DFT results

Compound; Symmetry; Case; Theory; Remark; Result; lab value
In3GaTe4; #63; -; DFT (r2SCAN); -; ΔEf -0.4 eV per atom; -
CdHgZn2Se4; #6; -; MACE-MPA-0+D3(BJ) (machine-learned potential); -; B0 53 GPa; -
Mo2S3Se; Cm; sheet, 2 layers; PET-OMat-S+D3(BJ) (machine-learned potential); -; cleavage energy 0.5 J m-2; -
RuCoAl2(1 0 0); #4; d_slab = 9.3 Å; DFT (PBE); -; theoretical bandgap energy 0.0 eV; -
beta-Si3N4; P63/m; (0001) surface, 4.4 Å film; HSE06@PBE; -; theoretical smallest valence-to-conduction band gap at the same k-point 2.752 eV; bulk Si3N4 (c (cubic), Fd-3m): band gap 4.8 eV
Ti2IrNiGe2(1 0 0); #31; d_slab = 7.7 Å; DFT (PBE); -; DOS within ~0.2 eV of EF 0.858 states/eV per atom; -
ZrTaC2; P4/mmm; (110) surface, 4.6 Å film; DFT (PBE); -; surface energy 1.7 J m-2; -
MgZn3O4; #38; -; SCAN; -; harmonic mean of the directional hole effective masses 0.720 m_e; -
TaRe; #65; neutral missing rhenium atom, supercell size: 32 atoms; DFT (r2SCAN); -; DOS within ~0.4 eV of EF 0.493 states/eV per atom; -
In4GaSb5; #8; zinc incorporated on the indium sublattice (site 3 of 4), substituted fraction x = 1/12; DFT (PBEsol); -; "lattice parameter along the a axis 7.833 Å; b 4.524 Å; c 18.71 Å; mean dopant-site bond length (CN = 4) 2.626 Å; atomic volume change ΔΩ/Ω0 -1.780 %"; -
Cd3HgTe4; #215; -; optB88-vdW; doubtful: the gap is so narrow that the bands may be crossed or inverted; theoretical bandgap energy 0.1 eV; Cd0.75Hg0.25Te (alloy, F-43m): optical gap 1.03 eV (film, electrodeposited, annealed at 300 C, optical absorption)
CdMgZn2S2Se2; #3; -; DFT (r2SCAN); doubtful: it includes the strain energy of another functional's geometry; E_mix (ref. CdZn3S2Se2 and CdMg3S2Se2, both Cmm2) 6.235 meV per atom; -
Pb4HfZrTi2O12; #107; -; LDA+U; -; volume per atom 13 Å³/atom; -
zinc-blende InBi(1 1 0); -; d_slab = 11.8 Å; DFT (PBEsol); -; surface energy 0.3 J m-2; -
rock-salt BaS; -; nitrogen incorporated on the sulfur sublattice, 6.25% N substitution; DFT (r2SCAN); -; "net spin magnetization integrated over the cell 1 Bohr magnetons; largest local magnetic moment (spin contribution) 0.931 Bohr magnetons"; -
K4ZnPAs; R3m; neutral P-on-As antisite, 28-atom cell; HSE06@PBE; -; "theoretical largest energy gap near the Fermi level 1.473 eV; theoretical occupied-unoccupied gap 1.473 eV"; -